First-principles data

crystal	symmetry	case	method	remark	result
m-HfO2	-	chromium on the hafnium site (CrHf), charge +2, spin 1, about C1 symmetry, nucleus: Hf with 7 O at 2.01 to 2.29 Å, 3.93 Å from the atom with the most spin	DD-PBE0 on HSE06 geometries	a lower, rearranged state exists	net spin on the atom (in its Voronoi cell) -0.011 electrons
diamond cubic Si	-	platinum on a lattice site (PtSi), charge +1, spin 1/2, about C3v symmetry, nucleus: Si with 4 Si at 2.35 to 2.36 Å, 5.88 Å from the atom with the most spin, mean of 3 alike	PBEsol on HSE06 geometries	-	net spin on the atom (in its Voronoi cell) 0.011 electrons
4H-SiC	-	silicon–vacancy complex (SiC–VC), 4H polytype, charge +1, spin 1/2, on the quasi-cubic site of C and the quasi-cubic site of C, about C1 symmetry, nucleus: Si with 3 C at 1.85 to 1.89 Å, 3.2 Å from the atom with the most spin	r2SCAN on HSE06 geometries	-	net spin on the atom (in its Voronoi cell) 0.162 electrons
alpha-quartz SiO2	P3221	interstitial F next to interstitial F, charge -1, spin 1/2, about C1 symmetry, nucleus: F with 1 Si at 1.66 Å, part of the defect, 3.49 Å from the atom with the most spin	HSE06	this charge is never the stable one; HSE06, which gave the structure, may spread the hole too far	net spin on the atom (in its Voronoi cell) 0.009 electrons; net p spin on the atom (in its PAW sphere) 0.009 electrons
beta-Si3N4	P63/m, No. 176	carbon–carbon complex (CSi–CSi), charge +1, spin 1/2, about Cs symmetry, nucleus: Si with 4 N at 1.72 to 1.76 Å, 3.11 Å from the atom with the most spin, mean of 2 alike	HSE06	-	net spin on the atom (in its Voronoi cell) -0.001 electrons